DFT results

When BeLa2Sb2Te [P-6m2] (at 6 GPa) is calculated with r²SCAN, the change in volume is -12.44 %.

When PbSiGe2 [Ima2, #46] (Ima2-type ordering) is calculated with PET-OMAD-S (machine-learned potential), the volume is 26 Å³/atom.